| formula | space group | system | method | remark | result |
|---|---|---|---|---|---|
| a single Zn adatom at a close-packed step of V(110) | - | - | PBEsol | the same calculation in r2SCAN+rVV10 missed its lab check on barriers | upper-terrace diffusion barrier (hopping) 0.094 eV; E_a for hopping along the step foot 0.190 eV; activation energy for hopping down over the step edge, starting at the upper edge 0.513 eV; Ehrlich–Schwöbel barrier via hopping (saddle-point energy at the step minus that on the terrace) 0.524 eV; energy barrier for an adatom at the upper step edge to descend by exchange with a step-edge atom 0.473 eV; ΔE_ES for the exchange mechanism, E_TS(descent) − E_TS(terrace) 0.484 eV |
| InGaZnO4 | P2/m | Al on Zn's site next to a vacancy of Ga, with its cations ordered, net spin 1 μB at charge +1 and 0 μB at charge 0 | HSE06 + one-dimensional multiphonon theory | one charge is never the lowest (negative U); the carrier changes its orbital on the way; from an extrapolated curve; other routes probably dominate; such values missed their lab check badly, and real capture can be far faster | hole capture cross section by direct multiphonon emission at room temperature for the defect in charge state 0 4e-16 cm²; hole capture cross section by direct multiphonon emission at 150 K for the defect in charge state 0 5.8e-16 cm²; hole capture cross section by direct multiphonon emission at 450 K for the defect in charge state 0 3e-16 cm²; direct multiphonon hole capture coefficient at room temperature for the defect in charge state 0 3.2e-09 cm³/s; thermal activation energy of σ_p near 300 K, hole capture by the defect in charge state 0 -0.02 eV |
| monoclinic hafnium(IV) oxide | - | complex of hafnium-site indium and a copper interstitial, charge -1, spin 1/2, about C1 symmetry, nucleus: Hf with 7 O at 2.08 to 2.30 Å and 1 Cu at 2.58 Å, 2.58 Å from the atom with the most spin | DD-PBE0 on HSE06 geometries | this charge is never the stable one | Voronoi spin population of the atom 0.165 electrons |
| ordered InAs₀.₂₅P₀.₇₅ | P4̄3m | palladium interstitial, an ordered alloy, in the growth that favours it most, with chemical potentials relative to the elements of -0.83 eV for Pd | r2SCAN+rVV10 with HSE06 band edges | a lower state may be missing; not checked against measurements | formation energy at the VBM for charge state +1 1.37 eV; formation energy at the VBM for charge state 0 1.58 eV; formation energy with the Fermi level at midgap 1.58 eV |
| splitting of the silicon model compound SiF₃-SiH₂F at the Si-Si bond by the OH⁻ anion in water | - | 3 further explicit waters, etchant at 1 mol/L, an alternative to the lowest path found, associative path | DLPNO-CCSD(T)/CBS//B3LYP-D4 plus ωB97M-V/SMD solvation | this method missed its lab check; rough, as a constrained structure stands in for a saddle | Gibbs free energy barrier at 25 °C (largest rise from the reactants or any preceding minimum) 78.2 kJ/mol |
| C diffusion along the Σ19 (116)[1-10] symmetric tilt grain boundary in bcc Mo | - | - | r2SCAN | this method missed its lab check | energy of the segregated solute minus that at its most stable site in bulk Mo -2.51 eV |
| ScH₂Br + H₂ → ScH₃ + HBr (gas-phase protonolysis) | - | - | ωB97M-V//ωB97X-D3(BJ) | this method missed its lab check on transition metals' reaction enthalpies | heat of reaction ΔH at 298 K 215.3 kJ/mol; reaction Gibbs energy Δ_rG at 100 °C and 1 bar 211.7 kJ/mol; reaction Gibbs energy Δ_rG at 200 °C and 1 bar 211.0 kJ/mol; reaction Gibbs energy Δ_rG at 300 °C and 1 bar 210.5 kJ/mol; reaction Gibbs energy Δ_rG at 400 °C and 1 bar 210.1 kJ/mol |
| zinc-blende GaP | F-43m | Ni on Ga's site, net spin 3 μB at charge 0 and 2 μB at charge -1 | HSE06 | - | mass-weighted atomic displacement between the relaxed 0 and -1 charge states 1.84 amu^½ Å; largest atomic displacement between the 0 and -1 charge states 0.15 Å |
| Fe on Mo's site beside a vacancy of Se in free-standing monolayer 2H-MoSe2 | - | - | dielectric-dependent range-separated hybrid r2SCAN | such values missed their lab check | E(−/2−) - E_VBM 2.29 eV; E_CBM - E(−/2−) 0.15 eV; charge-state transition energy E(-1/-2) on the absolute vacuum scale -3.70 eV |
| CH2 adsorbed on Ru(0001) precovered with 1.9 (Cp) per nm² | - | 1.59 nm² cell | rev-vdW-DF2 | - | shortest C-Ru distance (adsorbate C, surface Ru) 2.06 Å; shortest H-Ru distance (adsorbate H, surface Ru) 1.82 Å; maximum C-H bond length within the adsorbate 1.22 Å |
| formation of CH₂OH* and H* from adsorbed CH₃OH on (010)-oriented ScSi with Sc/Si surface termination (Miller indices for c < a < b) | - | - | harmonic transition-state theory on rev-vdW-DF2 | this method missed its lab check on barriers | log10 of the forward rate constant in s⁻¹ at 200 °C 1.6; log10 of the forward rate constant in s⁻¹ at 300 °C 3.4; log10 of the forward rate constant in s⁻¹ at 400 °C 4.6; log₁₀(k_−1/s⁻¹), reverse step, per site with θ = 1 for each reacting adsorbate, T = 300 °C 2.3; log10 of the reactive sticking coefficient at 300 °C -4.6 |
| Al(CH₃)₃ on Cl/Rh(211) at an Cl precoverage of 5.6 atoms/nm² | - | 1.07 nm² cell | rev-vdW-DF2 | a bond is so stretched that an adsorbate may be little more than its pieces; an adsorbed state may be short-lived; it may split as it lands | shortest Al-Rh distance (adsorbate Al, surface Rh) 2.51 Å; shortest C-Rh distance (adsorbate C, surface Rh) 2.13 Å; intramolecular Al–C bond length of the adsorbed species 2.02 Å |
| α-cristobalite SiO2(101) with 4.9 single silanols per nm² | - | reaction Zn-O-H* + TiCl4 → Zn-O-TiCl3* + HCl (next cycle's ligand exchange; following O-H* + ZnMe2 → O-ZnMe* + CH4 and then O-ZnMe* + H2O → O-Zn(OH)* + CH4; the grafted Zn is bonded to one O and one OH of the surface), 1.63 nm² cell | HSE06-D3(BJ)//r2SCAN+rVV10 | not checked against measurements | energy of reaction ΔE_r at the most favourable site studied (reactants and products both separated) -0.79 eV |
| amorphous In-Zn-O with In:Zn = 2:1 | - | O atom (neighbours Zn at 2.08 Å (which has 5 O), In at 2.11 Å (6 O), In at 2.11 Å (5 O), In at 2.50 Å (6 O)), defect-free, quenched sample 5, 1 eV broadening, energy scale calibrated to ZnO's measured peak | r2SCAN with a full core hole | such values missed their lab check; a learned potential made the glass | O K-edge absorption onset at a cross section of 0.25 Mb 531.68 eV; center of gravity of the O K-edge absorption from 528 to 548 eV 537.91 eV; energy position of peak 1 of 3 in the O K-edge X-ray absorption near-edge structure 533.9 eV; O K-edge NEXAFS peak energy (2nd peak out of 3) 536.9 eV; hν at O K-edge XAS peak 3 of 3 539.6 eV |
| amorphous Ga-Zn-O with Ga:Zn = 5:1 | - | O atom (bonded to 2 Ga and 1 Zn; 3.58 Å from the defect) at an O vacancy (charge 0; the missing O was bonded to 3 Ga; nearest metals Ga at 1.6 Å, Ga at 1.7 Å, Ga at 2.1 Å, Zn at 2.8 Å and Ga at 3.0 Å) | LAK on r2SCAN geometries | such values missed their lab check; a learned potential made the glass; the sign means little, as η is near 1 | ¹⁷O quadrupolar coupling constant C_Q 5.11 MHz |
| 4H-SiC(0001):H (1 H per top Si) | - | etch step (*C)3Si• + ClF3(g) → (*C)3SiF + ClF2(g) (the dangling bond taking F from ClF3), 0.98 nm² cell | HSE06-D3(BJ)//r2SCAN+rVV10 | not checked against measurements; a state is metallic, and so sensitive to the k-mesh; its electronic state is in doubt; on the hexagonally stacked one of this polytype's two terraces | energy of reaction from infinitely separated reactants to surface-bound products prior to desorption -4.60 eV |